compound	symmetry	system	functional	remark	ionization potential [eV]
Ga3AlS6(010) slab	Cm	film 7.3 angstroms in thickness	GGA-PBE	doubtful: the cells may differ in a second way, such as a distortion that only some of them made, so their differences needn't come from the stated change	5.54